According to DFT (PBEsol), a (100)-oriented surface of tetragonal UIr$_2$Ge$_2$ in P4/nmm (film 4.1 angstroms in thickness) (remark: not the ground state; doubtful: the result may have an error that comes from the set-up or the analysis) has a largest spin moment on one atom of 1.313 μB.

According to DFT-LDA, tetragonal NaAlSe$_2$ in I$\bar{4}$2d has a mean electron mass of 0.20 electron masses.

At the HISS level, a (100)-oriented surface of tetragonal Tl$_2$ZnF$_4$ in I4/mmm (film 8.2 angstroms in thickness) shows a calculated band gap of 5.54 eV.

According to r2SCAN meta-GGA, $\mathrm{Mo_{V}}^{×}$ in trigonal VMo$_3$Ga$_2$C$_2$ in P3m1 (32-atom simulation cell) has a density of states within about 0.4 eV of the Fermi level of 0.565 states/eV per atom.

According to r2SCAN meta-GGA, $\mathrm{v_{Mg}}^{×}$ in tetragonal MgPd$_2$Cu in P4/mmm (32-atom simulation cell) has a density of states within about 0.4 eV of the Fermi level of 0.263 states/eV per atom.

According to HSE06 hybrid DFT, LaScO2Se in Cmcm has a lattice constant a of 5.464 Å, a lattice constant b of 12.24 Å, a lattice constant c of 5.389 Å, a density of 5.433 g/cm³, a mean distance to the nearest neighbour of 2.344 Å and a mean distance from Se to its 21 nearest neighbours of 3.570 Å.

According to HSE06 hybrid DFT, a (100)-oriented surface of tetragonal HfPt$_2$Si$_2$ in I4/mmm (film 7.9 angstroms in thickness) (remark: doubtful: it includes the strain energy of another functional's geometry) has a surface energy of 1.51 J/m².

According to SevenNet-0 (machine-learned potential), triclinic BaAg$_2$SiSTe$_3$ in P1 has a shear modulus (Hill average) of 7.63 GPa, a Young's modulus (Hill average) of 20.65 GPa and a Poisson's ratio (Hill average) of 0.354.

At the DFT (PBEsol) level, $\mathrm{v_{Sb}}^{×}$ (site 2 of 2) in monoclinic Ga$_7$As$_5$Sb$_2$ in Cm (42-atom cell, μ$_i$ = μ$_i$(pure element)) shows a defect formation energy of 2.17 eV.

At the DFT-LDA level, monoclinic HfZrH$_4$S$_4$ in C2/m shows a mean electron mass of 0.45 electron masses.

At the r2SCAN+SOC level, $\mathrm{W_{Al}}$ in cubic MnAl (manganese aluminum) in Pm$\bar{3}$m (doped with 25% tungsten) (remark: doubtful: the run may have ended in a false, metastable or unconverged electronic or spin state) shows a density of states within about 0.4 eV of the Fermi level of 0.660 states/eV per atom, a net spin moment of the cell of 5.011 μB and a largest spin moment on one atom of 1.454 μB.

According to mBEEF, Zr2Ag3 in P4/nmm (remark: doubtful: it includes the strain energy of another functional's geometry) has an energy of formation of -0.14 eV per atom.

According to PBEsol+DMFT, a (101)-oriented surface of tetragonal Fe$_2$Ir$_3$Zn in P4/mmm (film 10.4 angstroms in thickness) has a largest lasting moment of a d shell in the paramagnet of 2.508 μB and a largest instantaneous moment of a d shell of 2.770 μB.

At the SevenNet-l3i5 (machine-learned potential) level, a (10$\bar{1}$1)-oriented surface of AlB2-type magnesium diboride in P6/mmm (film 12.7 angstroms in thickness) shows a surface energy of 1.57 J/m².

At the DFT-LDA level, trigonal La$_6$NiSn$_2$ in P31m (remark: doubtful: the cell's symmetry or starting geometry may have kept it from a lower structure) shows a density of states within about 0.4 eV of the Fermi level of 1.226 states/eV per atom.

At the PET-OMAD-S (machine-learned potential) level, a (110)-oriented surface of B2 ScIr in Pm$\bar{3}$m (film 13.5 angstroms in thickness) shows a surface energy of 1.99 J/m².

At the optB88-vdW level, a (11$\bar{2}$0)-oriented surface of rhombohedral Pt$_2$CuZn in R$\bar{3}$m (film 6.9 angstroms in thickness) shows a density of states within about 0.2 eV of the Fermi level of 0.659 states/eV per atom.

According to DD-RSH-CAM, $\mathrm{Sr_{La}}$ in monoclinic LaAl$_3$O$_6$ in C2/c (1-in-4 replacement) has a calculated widest gap near the Fermi level of 3.306 eV, a calculated gap between filled and empty levels of 3.272 eV, a net spin moment of the cell of 1 μB and a largest spin moment on one atom of 0.472 μB.

According to HSE06 hybrid DFT, a (11$\bar{2}$0)-oriented surface of rhombohedral AuCoO$_2$ in R$\bar{3}$m (film 7.2 angstroms in thickness) (remark: doubtful: it includes the strain energy of another functional's geometry) has a surface energy of 1.11 J/m².

According to MACE-MPA-0 (machine-learned potential), orthorhombic RbO$_4$Br in Pnma (remark: without LO-TO splitting) has a top optical phonon of 866 cm⁻¹.

According to DFT-LDA, a (101)-oriented surface of tetragonal Ni$_2$TlSe$_2$ in I4/mmm (film 7.3 angstroms in thickness) (remark: doubtful: it includes the strain energy of another functional's geometry) has a surface energy of 0.64 J/m².

At the r2SCAN+D4 level, a (11$\bar{2}$0)-oriented surface of trigonal GaB$_2$P$_2$Sb in P3m1 (film 5.4 angstroms in thickness) shows a work function of 5.16 eV.

According to r2SCAN meta-GGA, $\mathrm{Ta_{Ti}}$ in tetragonal Ti$_4$O$_5$ in I4/m (doped with 25% tantalum) has a lattice constant c of 4.106 Å, a mean distance from the doped site to its 6 nearest neighbours of 2.132 Å and a change in volume per atom of 4.179 %.

At the HSE06 hybrid DFT level, the (010) surface of BaN6 in P21/m (4.3 Å film) shows a surface energy of 0.21 J/m².

According to HSE06 hybrid DFT, $\mathrm{Nb_{Zr}}$ in tetragonal ordered Hf$_{0.5}$Zr$_{0.5}$Ag in P4mm (doped with 25% niobium) has a density of states within about 0.4 eV of the Fermi level of 0.423 states/eV per atom.

According to DFT (PBEsol), a (100)-oriented surface of orthorhombic In$_5$P$_2$AsSb$_2$ in Imm2 (film 6.5 angstroms in thickness) has an ionization potential of 4.92 eV.

At the SCAN0 level, $\mathrm{Cr_{Mg}}$ in rhombohedral MgCN$_2$ (magnesium cyanamide) in R$\bar{3}$m (1-in-16 replacement) shows a calculated gap between filled and empty levels of 3.649 eV, a net spin moment of the cell of 4 μB and a largest spin moment on one atom of 3.700 μB.

At the DFT (PBEsol) level, $\mathrm{Ir_{Co}}$ (next to 6 Ge and 3 Hf) in hexagonal HfCoGe in P$\bar{6}$2c (1-in-12 replacement) shows a lattice constant a of 6.652 Å, a lattice constant c of 6.977 Å, a mean distance from the doped site to its 9 nearest neighbours of 2.605 Å and a change in volume per atom of 1.343 %.

At the DFT-LDA level, $\mathrm{As_{i}}^{×}$ in triclinic In$_2$Al$_3$PAs$_4$ in P1 (30-atom simulation cell) (remark: doubtful) shows a net spin moment of the cell of 0.000 μB and a largest spin moment on one atom of 0.000 μB.

According to HSE06 hybrid DFT, a (110)-oriented surface of cubic NaCaP in F$\bar{4}$3m (film 19.0 angstroms in thickness) has an electron affinity of 2.23 eV.

According to PET-OMat-S (machine-learned potential), Cd2Hg2S2SeTe in Amm2 has a volume of 29.9 Å³ per atom.

According to HSE06 hybrid DFT, $\mathrm{S_{O}}$ (2-fold site) in pyrochlore indium germanate (1-in-28 replacement) (remark: doubtful: it includes the strain energy of another functional's geometry) has a substitution energy of 3.82 eV.